| Crystal | System | Functional | Remark | Change in ionisation energy from the bare film (from the bulk band edge, mean of both faces) [eV] |
|---|---|---|---|---|
| Pca2_1 HfO2 (110) slab in vacuum (8 cation layers) | polar axis c, with 3 × (O replaced by NH) on each face per 36 Å² cell | HSE06 on r2SCAN+rVV10 geometries | not checked against measurements; sensitive to the arrangement of H | -0.01 |